Simulation summary

GeSe, sheet, +1% biaxial strain in its plane by r²SCAN → theoretical minimum vertical band gap 2.770 eV
CsS2O6 (R-3m) by PBE → bulk modulus K 121 GPa
Hf2S3O (P21), -2.4% biaxial strain in the (001) plane by PET-MAD-S 1.6 (machine-learned potential) → strain energy Es 13.05 meV/atom, direction-averaged in-plane stress σip (positive for tension) -4.710 GPa
Pb₂GeS₃ (No. 164), -2.4% biaxial strain in the (0001) plane by PBEsol → lattice constant a 3.929 angstrom, length of lattice vector c 10.20 angstrom, volumetric mass density 7.102 g/cm³, mean nearest-neighbour (NN) spacing 2.799 angstrom, d_min(Ge–first shell) 2.693 angstrom, maximum first-shell bond length around germanium 2.693 angstrom